Calculated properties

TaMoC2 in P-6m2 by r2SCAN => density of states within about 0.4 eV of the Fermi energy 0.479 states/eV per atom
Ti2CO in R-3m, (11-20) surface, 4.5 Å film by PBEsol => vacuum work function 3.44 eV
triclinic Ge3Si4 in P1, no. 1, neutral vacancy on the Si sublattice (site 2 of 8), silicon-rich, 28 atoms/cell by PET-OMAD-S (machine-learned potential) => defect formation enthalpy ΔHf 2.52 eV
MgZn3Si4N8 in P1 by PET-OMAD-S (machine-learned potential) => transverse wave speed cT in a polycrystalline solid 5.013 km/s, θD from elastic constants 760.6 K
L12 TaIr3 in Pm-3m, no. 221, neutral vacancy on the Ta sublattice, iridium-rich, 32 atoms/cell by PET-OMat-S (machine-learned potential) => defect formation enthalpy ΔHf 2.11 eV
trigonal CaH2O2 in P-3m1, no. 164, freestanding sheet, 1 layer thick by PBE+D3(BJ) => ionisation energy 4.89 eV
rutile GeO2 in P42/mnm, (100) surface, 6.6 Å film by PET-OMat-S (machine-learned potential) => surface energy per unit area 0.83 J/m2
C54 TiSi2(001) surface, 8.5 Å slab by PBEsol => mean nearest-neighbour distance 2.499 Å, geometric slab thickness excluding atomic radii 6.389 Å, shortest interatomic distance 2.474 Å
Pb3GeSi3C5 in P3m1, neutral Si vacancy (site 3 of 3), 36-atom cell by HSE06 (remark: doubtful: the moment doesn't fit the electron count, so bands are partly filled on this k-mesh) => calculated electronic gap between occupied and empty levels 0.000 eV, net spin magnetic moment per cell 0.993 μ_B, largest atomic spin magnetic moment 0.049 μ_B
Sn2AsBr in Pmn21, sheet, 2 layers by rev-vdW-DF2 => CBM depth below vacuum 4.86 eV
WSSe in P3m1, Cl substituting for Se (site 2 of 4), 1 in 12 by PBE (remark: doubtful: it includes the strain energy of another functional's geometry) => energy of substitution 1.00 eV
monoclinic Al6As5P in Cm, no. 8 by PBE => heat of formation -0.51 eV/atom
tetragonal NaBi(101) surface in P4/mmm, no. 123, 14.1 Å slab by SevenNet-l3i5 (machine-learned potential) => surface energy per unit area 0.23 J/m2
trigonal Ti3SnS8 in P-3m1, no. 164 by LDA => density of states within about 0.4 eV of the Fermi energy 0.235 states/eV per atom
SnSSe in P3m1, As substituting for S (site 3 of 3), 1 in 12 by LDA (remark: doubtful) => net spin magnetic moment per cell 0.009 μ_B, largest atomic spin magnetic moment 0.001 μ_B
orthorhombic Ta2O5(010) surface in Pmmn, no. 59, 6.6 Å slab by LDA => CBM depth below vacuum 4.07 eV [measured: Ta2O5 (phase not stated): electron affinity = 3.3 eV]
6H-SiC in P63mc, B substituting for C (site 1 of 3), 1 in 24 by PBEsol => energy of substitution 2.03 eV
monoclinic GeHfSiO6 in P2, no. 3 by PBEsol (remark: doubtful: the cell and its end members may not have kept one structure) => E_mix (ref. GeSi2O6 and GeHf2O6, both C222) -2.774 meV per atom
rhombohedral Li2BiAsO6 in R3, no. 146 by LDA => arithmetic mean of the Voigt and Reuss shear moduli 43.49 GPa, polycrystalline Young's modulus (Hill) 112.1 GPa, largest normal-mode wavenumber at the simulation cell's Brillouin-zone center 625.4 1/cm, Poisson's ratio (Hill) 0.289
monoclinic SnGe4(100) surface in C2/m, no. 12, 12.1 Å film with H-terminated surfaces by r2SCAN (remark: doubtful: it includes the strain energy of another functional's geometry) => γ (relative to bulk and molecular H2) 0.373 J/m2
CdI2-type MgI2 in P-3m1, no. 164, freestanding sheet, N = 2 layers by r2SCAN+D3(BJ) => CBM depth below vacuum 2.46 eV
tetragonal Li6O2ClBr in P4/mmm, no. 123, neutral vacancy on the Li sublattice (2-fold site), relative to the pure elements, supercell of 30 atoms by MACE-MPA-0 (machine-learned potential) => defect formation enthalpy ΔHf 2.96 eV
hexagonal In2Ga3BN6 in P-6, no. 174 by HSE06@PBE => calculated bandgap 1.99 eV
orthorhombic TiNbSi4(110) surface in F222, no. 22, 8.3 Å slab by PW91 => vacuum work function 4.23 eV